Calculated properties

According to DFT (r2SCAN), a neutral vacancy on the titanium sublattice in TiRhP in P31m, no. 157 (27-atom supercell) has a density of states N(E) averaged over approximately E_F ± 0.4 eV of 0.700 states/eV per atom.
At the DFT (r2SCAN) level, a lutetium-on-scandium substitution (site 3 of 4) in Sc5Ga3 in C2/m, no. 12 (1 out of 20) shows a density of states N(E) averaged over approximately E_F ± 0.4 eV of 0.791 states/eV per atom.